Simulation summary

When the band of the symmetric N-H stretch of weakly hydrogen-bonded NH2 bonded to Si (one mode per cell) at the reacting site after the step N-H* + Si(nPr)(OMe)3 → N-Si(nPr)(OMe)2* + MeOH on β-Si3N4(0001) with surface densities of 6.0 nm⁻² for NH2 and 6.0 nm⁻² for NH (1.5 nm² cell) is calculated with DFT-PBEsol (remark: such values missed their lab check in r2SCAN+rVV10; the product may have lower forms), the wave number (harmonic) is 3390 cm^-1.

When the band of the skeletal bend at CH bonded to two C and Ru (2 modes per cell) at the reacting site before the step O-Ru(C5H5)(CO)2* + H2O → O-Ru(OH)(CO)2* + CpH (earlier: RuCpEt(CO)2 binds at O-H and loses Et as C2H6) on α-cristobalite SiO2(101) with 4.9 single silanols per nm² (1.6 nm² cell) is calculated with r²SCAN+rVV10 (remark: such values missed their lab check in r2SCAN+rVV10), the intensity-weighted ⟨ν̃_harm⟩ is 616 cm^-1 and the harmonic vibrational frequency upon H-to-D isotopic substitution is 591 cm^-1.